Calculated properties

## F3La (P-3m1)
DD-RSH-CAM with spin-orbit coupling results
calculated energy band gap: 12.86 eV
observed: F3La (P-3c1): band gap = 10.0 eV (approximate value)

## AlMn2Mo (Fm-3m)
r2SCAN results
mass per unit volume: 6.67 g cm⁻³
energy above the convex hull of competing phases: 73 meV atom⁻¹
cohesion energy: 4.05 eV/atom
density of states at the Fermi level: 0.41 per eV per atom

## Ba3O5Ru (C2/m)
r2SCAN results
remark: the magnetic order is undecided
maximum local magnetic moment: 1.09 μ_B
Js: 0.16 T
abs(P(EF)): 100 %
energy advantage of parallel spin alignment over the best alternative arrangement: 0.0 meV per magnetic atom

## Br2Sr (P4_2/mnm), type: fluorite
the RPA on a second structure type (on r2SCAN's orbitals) results
relative energy of the fluorite phase in the random-phase approximation: -35 meV atom⁻¹
absolute value of ΔE_RPA relative to the fluorite polymorph: 35 meV atom⁻¹

## Fe7O18Ta3 (P312)
HSE06 results
calculated smallest direct band-gap energy Eg,dir: 3.06 eV

## NaSe2V (R-3m)
HSE06 results
calculated energy band gap: 0.82 eV

## CaGe2Mg (Cmcm)
r2SCAN results
formation energy from the elements: -0.46 eV/atom

## Mo2O5Sr2 (C2/m)
r2SCAN results
net magnetic moment μ: 0.00 μB/atom